Compound & Space group & Method & Result \\
\hline
hexagonal TiFeBe$_{4}$ & P-6m2, No. 187 & r2SCAN & heat of formation -0.14 eV/atom \\
CuNi9O10 & P-1 & HSE06 & net spin moment 0.05 μB per atom \\
monoclinic Sr$_{3}$MnO$_{5}$ & C2/c, No. 15 & r2SCAN+U & ρ$_{calc}$ 5.22 g/cc; formation energy with respect to competing phases 33 meV atom⁻¹ \\
monoclinic Pb$_{2}$ZrMoO$_{6}$ & C2, No. 5 & r2SCAN+U & ρ$_{calc}$ 8.29 g/cc; formation energy with respect to competing phases 35 meV atom⁻¹ \\
monoclinic ZnSn$_{2}$SiO$_{5}$ & P2$_{1}$, No. 4 & r2SCAN+rVV10 & volume 15.5 Å³ per atom \\
orthorhombic HfW$_{2}$O$_{5}$ & Cmcm, No. 63 & r2SCAN+U & shear elastic modulus 35 GPa; elastic modulus 98 GPa \\
hexagonal CoNbN$_{2}$ & P6$_{3}$mc, No. 186 & r2SCAN & shear elastic modulus 80 GPa; elastic modulus 215 GPa \\
(100)-oriented tetragonal Mn$_{4}$CoGa surface & P4$_{2}$/mmc, No. 131 & r2SCAN & specific surface energy 1.69 J m-2 \\